Simulation summary

We ran transition-state theory on r2SCAN+rVV10 on one Kr atom in non-crystalline SiO<sub>2</sub> (bottleneck of one cell, ring = 9 Si + 9 O, d(bottleneck center–nearest atom) = 2.18 Å in the unperturbed host, guest–host d<sub>min</sub> = 2.70 Å for Kr···O) (remark: not checked against measurements; a learned potential made the glass; may hold only below about 10^5 Pa; uncertain by an order of magnitude or more) and found that its log10 of the permeability in mol/(m s Pa) (that cell's, dilute gas, 25 °C) is -42.2.
When one CO2 molecule in organosilicate glass (SiCOH) with two methyl groups to three Si (modelled as Si27C18O45H54) is calculated with transition-state theory on PBE0-D3(BJ) on r2SCAN+rVV10 geometries (remark: not checked against measurements; the glass is a bond-switching model; uncertain by an order of magnitude or more; a real film may be far more permeable; in some cells one of the path's saddles is unconfirmed, so the barrier may be too low, or a lower path may be missing, or what the saddle joins is unconfirmed, or the top is approximate, as no saddle converged), the log10 of the permeability in mol/(m s Pa) (dilute gas, 25 °C, median over 5 cells) is -16.7, the log10 of the permeability in mol/(m s Pa) (dilute gas, 200 °C, median over 5 cells) is -16.1 and the log10 of the permeability in mol/(m s Pa) (dilute gas, 400 °C, median over 5 cells) is -15.7.
When one HF molecule in amorphous silicon oxycarbide with 9% C and no H (modelled as Si42C10O64) (at one cell's bottleneck, in a ring of 10 Si, 1 C and 9 O atoms, centred 2.41 Å from the nearest atom of the undisturbed glass, closest contact H to O 1.63 Å) is calculated with transition-state theory on r2SCAN+rVV10 (remark: not checked against measurements; the glass is a bond-switching model; may hold only below about 10^3 Pa; for the intact gas, which may also react with the glass; one of the path's saddles is unconfirmed, so the barrier may be too low; uncertain by an order of magnitude or more; a real film may be far more permeable), the log10 of the permeability in mol/(m s Pa) (that cell's, dilute gas, 25 °C) is -12.4.
We ran transition-state theory on PBE0-D3(BJ) on r2SCAN+rVV10 geometries on one Ne atom in amorphous Nb2O5 (remark: not checked against measurements; a learned potential made the glass; uncertain by an order of magnitude or more; a real film may be far more permeable; in some cells the top is approximate, as no saddle converged) and found that its log10 of the permeability in mol/(m s Pa) (dilute gas, 25 °C, median over 5 cells) is -31.9, its log10 of the permeability in mol/(m s Pa) (dilute gas, 200 °C, median over 5 cells) is -25.1 and its log10 of the permeability in mol/(m s Pa) (dilute gas, 400 °C, median over 5 cells) is -21.7.